Computed values

Within HSE06, YNaSTe [Cmmm] is found to have a directionally averaged hole effective mass (harmonic mean) of 0.328 mₑ.
Within SevenNet-0 (machine-learned potential), Be4SO3 [Amm2] ((001) biaxial strain, ε_∥ = +2%, ε_⊥ = 0) is found to have a strain energy per atom of 8.506 meV per atom and a direction-averaged in-plane stress σ_ip (positive for tension) of 7.288 GPa.
Zn4HgSeTe4 [Cm] (+1.5% isotropic strain within the (001) plane) was studied in PET-OMAD-S (machine-learned potential) (remark: without LO-TO splitting), where its highest-frequency Γ mode without LO–TO splitting equals 203 cm-1.
Within SCAN+rVV10, PtCaSiGe2 [I4mm] (-1.2% isotropic strain within the (110) plane) is found to have a DOS near E_F (about ±0.2 eV) of 0.295 states/eV per atom, a strain energy per atom of 2.521 meV per atom and a direction-averaged in-plane stress σ_ip (positive for tension) of -1.800 GPa.
NbGeAs [P4/nmm] was studied in r²SCAN, where its ρλ along the c-axis equals 34.05 10⁻¹⁶ Ω m².
Within r²SCAN, TiZrSi4 [Amm2] is found to have an electron-phonon coupling strength λ of 0.170 and an electronic mean free path at T = 300 K of 14.79 nm.
InAg2BS4 [I-4] (at the lattice parameters of Ag2GaBS4) was studied in DD-r2SCANH, where its calculated minimum direct band gap equals 2.930 eV.
Within OFR2, Mg4SSeTe2 [P3m1] is found to have a directionally averaged hole effective mass (harmonic mean) of 0.556 mₑ.
Within HSEsol, Ag3PtTa2 [R-3m] is found to have a DOS near E_F (about ±0.2 eV) of 0.854 states/eV per atom.
AlGaN2 [Pmn2_1] was studied in HSE06, where its calculated minimum direct band gap equals 4.269 eV.
Co2RuAl3 [P4/mmm] was studied in HSE06, where its DOS near E_F (about ±0.2 eV) equals 0.232 states/eV per atom.
PdNiTi2La [I4mm] was studied in GGA-PBEsol, where its cell volume per atom equals 18.9 Å³/atom.
paramontroseite VO2 (strained +3.6% in shear between [001] and [100]) was studied in GGA-PBEsol, where its lowest zone-center optical phonon frequency (negative if imaginary) equals 61.09 cm-1.
Cd2Pb2AsP2Sb [C2] was studied in LDA (remark: doubtful: it includes the strain energy of another functional's geometry), where its ΔH_f equals 0.14 eV per atom.
RaSrBr4 [R-3m] was studied in GGA-PBEsol, where its electron effective mass equals 0.30 mₑ.
Within HLE17, Cu7Ir [Fm-3m] is found to have a calculated VBM–CBM gap of 0.00 eV.
Within r²SCAN, RuCaP [P4/nmm] (remark: doubtful: the cell's symmetry or starting geometry may have kept it from a lower structure) is found to have a cell volume per atom of 18.5 Å³/atom.
Within HSE06, orthorhombic ZnAs (ε_[010] = -1.6%, uniaxial) is found to have a calculated minimum direct band gap of 1.406 eV.
CsRbCd2P2 [P4mm] (-1.6% biaxial strain in the (001) plane) was studied in HSE06, where its strain along the (001) plane normal equals 1.947 %.
Within HSE06, Cd3Zn2STe4 [Cm] (-3.6% biaxial strain in the (010) plane) (remark: without LO-TO splitting) is found to have a highest-frequency Γ mode without LO–TO splitting of 303 cm-1.
Within r²SCAN, WAl [P4/nmm] is found to have a density ρ of 11.41 g/cm3, an average nearest-neighbor distance of 2.692 angstrom, an a-axis lattice constant of 3.246 angstrom, a c of 5.826 angstrom and a mean distance between the aluminum site and the 14 closest atoms of 2.903 angstrom.
Within rigid-ion Morse (force field), MgZn3O4 [P-43m] (-1.5% uniaxial strain along [001]) is found to have a strain energy per atom of 0.316 meV per atom and a uniaxial stress (tension positive) of -0.547 GPa.
HgSe [P3_221] (ε_[1-100] = -2.25%, uniaxial) was studied in HSE06, where its lowest zone-center optical phonon frequency (negative if imaginary) equals 28.21 cm-1.
Within SevenNet-0 (machine-learned potential), InGeSbI6 [P312] is found to have a G_H of 4.64 GPa, a polycrystalline Young's modulus (Hill) of 12.06 GPa, a C11 of 21.77 GPa, a C12 of 10.04 GPa, a C13 of 7.48 GPa and a C33 of 8.82 GPa.